Calculated properties

Compound  Space group  System  Functional  Remark  Result
gaseous GaCl2(OCH2CF3)⁻  -  doublet, anion of: dichloro(2,2,2-trifluoroethoxo)gallium  ωB97X-D3(BJ)  -  central atom–ligand distance d(Ga–Cl) 2.262 Å; d(Ga–O) 1.864 Å; angle between two Ga–Cl bonds 106 °; Cl–Ga–O angle 105 °
Ru  P63/mmc  jump of one solute Cu atom into a neighboring Ru vacancy, 2.64 Å jump with fractional vector 0.33, 0.67, 0.5  PBEsol  not checked against measurements  saddle-point energy relative to the initial state 1.33 eV
beta-silicon nitride  -  Bi_Si, in its lowest form at each charge  HSE06  the supercell may bias an open shell's anisotropy; not checked against measurements  (-1/-2) charge transition level above the VBM at -1.5% hydrostatic volume change 4.869 eV; (-1/-2) charge transition level above the VBM at +1.5% hydrostatic volume change 4.826 eV; Fermi level above E_V at which the stable charge state changes between -1 and -2, with -2% biaxial strain in the (001) plane 4.893 eV; Fermi level above E_V at which the stable charge state changes between -1 and -2, with +2% biaxial strain in the (001) plane 4.796 eV; (-1/-2) charge transition level above the VBM at -1% strain under uniaxial stress along [100], most favorable defect orientation 4.888 eV; (-1/-2) charge transition level above the VBM at +1% strain under uniaxial stress along [100], most favorable defect orientation 4.856 eV
a-In-Ga-Zn-O (In:Ga:Zn = 1:3:2) containing an O_i defect  -  at a site where it rests at charge 0 as a peroxide ion, with O bonded to Ga at 1.87 Å, Zn at 2.13 Å, In at 2.46 Å, and O bonded to In at 2.18 Å, In at 2.26 Å  HISS  a learned potential made the glass; not checked against measurements, and a related check on crystals missed; a single hole may be bound too weakly; one site in one model  defect correlation energy U_eff -0.91 eV